DFT results

When SiH2Cl2 adsorbed on Si-terminated NbSi2(10-12) precovered with 3.9 N(CH3)2 per nm² (1.53 nm² cell) is calculated with rev-vdW-DF2 (remark: an adsorbed state may be short-lived; it may split as it lands), the d_Cl–Si of the adsorbed species is 2.06 Å and the d_Si–H of the adsorbed species is 1.48 Å.

We ran rev-vdW-DF2 on adsorbed SiHCl3 on the Si-terminated (111) surface of NiSi2 at a preadsorbed Si coverage of 15.6 atoms nm⁻² (1.15 nm² cell) and found that its d_Cl–Si of the adsorbed species is 2.05 Å and its d_Si–H of the adsorbed species is 1.48 Å.